Computed values

| Formula | Symmetry | Theory | Distance to the next valence band [eV] |
|---|---|---|---|
| Na8ZrP4 | Fd-3m, #227 | DFT-r2SCAN | 0.00 |